Calculated properties

crystal  space group  system  theory  remark  magnetic moment [Bohr magnetons per atom]
hexagonal SnMn₃  -  -  HSE06  -  3.16
hexagonal CeSH  P6₃/mmc, No. 194  -  MGGAC  -  0.33
tetragonal SnCeMg  I4/mmm, No. 139  +3% biaxial strain in the (100) plane, other dimensions held  PBEsol  -  0.32
HgMn3STe3  Amm2  -  PBEsol+SOC  not the ground state  1.84
tetragonal Al₂MnTe₄  I4̄2m, No. 121  +2.25% shear strain between [001] and [110]  r2SCAN+rVV10  -  0.00
orthorhombic NiMg₂O₃  Immm, No. 71  -1.5% uniaxial strain along [100], other dimensions held  PBEsol+U  -  0.00
hexagonal NiCN₂  P6̄m2, No. 187  at 8 GPa  BEEF-vdW  -  0.00
tetragonal Cr₂LaSiGeC  P4mm, No. 99  -  HSE06  -  0.73
hexagonal Ga₂Ag₃Dy  P6/mmm, No. 191  on the lattice of DyCu3Ga2  PBEsol  -  0.81
monoclinic VZrO₄  Pc, No. 7  -  HSE06  -  0.17
MnMo4  R-3m  -  WC  not the ground state  0.42
KSmSe2  R-3m  at 0.5 GPa  PBEsol  -  1.25